Calculated properties

With DFT-PBE, we obtain for CuSiP2 in I-42d (+1.2% biaxial strain in the (001) plane) an a-axis length of 5.381 Å, a cell length c of 10.18 Å, a D<sub>calc</sub> of 3.462 g/cc, an average nearest-neighbor distance of 2.287 Å, a distance from silicon to the closest atom in its first coordination shell of 2.285 Å and a maximum first-shell Si–neighbour separation r<sub>max</sub> of 2.285 Å.

Calculations on La3TaO7 in Cmmm (+1% biaxial strain in the (001) plane, other dimensions held) with DFT-PBE (remark: doubtful) yield a conduction-band effective mass of 0.88 m₀.

With DFT-PBE, we obtain for Li2TaNbO6 in R-3 (-0.75% uniaxial strain along [0001]) a conduction-band effective mass of 0.62 m₀.

With DFT-PBEsol, we obtain for NaLiAl<sub>2</sub>O<sub>4</sub> in C2/m, monoclinic (applied [001]–[010] shear of +3.6%) a ΔE vs. the undeformed cell of 4.835 meV atom⁻¹ and a shearing stress (τ) of 4.862 GPa.